First-principles data

compound; symmetry; theory; photon energy at which the direct absorption coefficient reaches 1 μm⁻¹ [eV]; calculated absorption threshold measured from the band-gap energy [eV]; photon energy at which the direct absorption coefficient reaches 10 μm⁻¹ [eV]; direct optical absorption coefficient α at λ = 589 nm [per μm]; maximum theoretical PV efficiency for a 0.5-micrometer-thick absorber (direct absorption only) [%]
Tl2Pb(TeO3)2; R-3m; r2SCAN+rVV10 shifted to the HSE06 gap; 3.03; 0.00; 3.78; 0.00; 4.0
K3Tl3NiF8; R-3m; r2SCAN+U shifted to the HSE06 gap; 4.48; 0.10; 4.61; 0.00; 0.0
TlS3Cl; P-1; r2SCAN+rVV10 shifted to the HSE06 gap; 3.05; 0.15; 3.66; 0.00; 3.8
K5NpO4(O2)2; I-4; r2SCAN shifted to the HSE06 gap; 2.77; 0.01; 2.77; 0.00; 5.2
Rb2AsHCl6; Cm; r2SCAN+rVV10 shifted to the HSE06 gap; 4.44; 0.29; 4.60; 0.00; 0.0
GaAlN2; P3m1; r2SCAN shifted to the HSE06 gap; 4.24; 0.02; 5.14; 0.00; 0.0
Ga2CrCl8; C2/m; r2SCAN+U+rVV10 shifted to the HSE06 gap; 3.54; 0.05; 6.69; 0.00; 0.3
C17H11LaO11; P-1; r2SCAN+rVV10 shifted to the HSE06 gap; 4.12; 0.04; 4.23; 0.00; 0.0
Cs3MnBr5; I4/mcm; r2SCAN+U+rVV10 shifted to the HSE06 gap; 5.07; 0.12; 5.98; 0.00; 0.0
C38H30CuN4O4; P-1; r2SCAN+rVV10 shifted to the HSE06 gap; 3.06; 0.27; 3.34; 0.00; 3.5
K2Na2TeS; P4mm; r2SCAN+rVV10 shifted to the HSE06 gap; 2.92; 0.07; 4.17; 0.00; 5.1
SrS2O7; P-1; r2SCAN shifted to the HSE06 gap; 8.49; 1.06; 9.10; 0.00; 0.0
C5H4N2O2; Pnma; r2SCAN+rVV10 shifted to the HSE06 gap; 4.15; 0.21; 4.84; 0.00; 0.0
C13H13N3O2; P21; r2SCAN+rVV10 shifted to the HSE06 gap; 2.81; 0.00; 2.86; 0.00; 6.8
Bi3O3(AsO4); R3m; r2SCAN shifted to the HSE06 gap + spin-orbit coupling; 3.16; 0.09; 3.77; 0.00; 2.8
NaAgSn2Cl6; R3; r2SCAN+rVV10 shifted to the HSE06 gap; 4.32; 0.16; 4.36; 0.00; 0.0
CaAl2Si2O8; P21; r2SCAN shifted to the HSE06 gap; 7.70; 1.07; 8.24; 0.00; 0.0
Li(N2H4)2(BH4); Pca21; r2SCAN+rVV10 shifted to the HSE06 gap; 7.28; 0.13; 7.54; 0.00; 0.0
Rb2TeBr4F2; C2/m; r2SCAN+rVV10 shifted to the HSE06 gap; 3.23; 0.30; 3.24; 0.00; 2.4
Cs2SeCl4; I4/mmm; r2SCAN+rVV10 shifted to the HSE06 gap; 4.74; 1.30; 4.77; 0.00; 0.4
C11H12Cl3N2O2PS; P-1; r2SCAN+rVV10 shifted to the HSE06 gap; 4.29; 0.03; 4.30; 0.00; 0.0
NaBiMoO4(SO4); I-4; r2SCAN shifted to the HSE06 gap + spin-orbit coupling; 4.21; 0.18; 4.27; 0.00; 0.0
Au(SeO3)Cl; P-1; r2SCAN+rVV10 shifted to the HSE06 gap; 2.97; 0.21; 3.51; 0.00; 4.6
Ac(CN2)Cl; P21/m; r2SCAN shifted to the HSE06 gap; 5.41; 0.36; 5.61; 0.00; 0.0